Q: What does HSE06 give for trigonal CaZrSeO6 (P312)?
A: The computed band gap is 3.94 eV.